Computed values

* V/Ge(110) Schottky junction: r2SCAN meta-GGA interface energy 0.17 J m⁻²
* GaAs(100) [F-43m] on MgF2(100) [P42/mnm]: r²SCAN+rVV10 with HSE06 band edges valence-band offset (GaAs minus MgF2) 6.77 eV, conduction-band offset (GaAs minus MgF2) -1.55 eV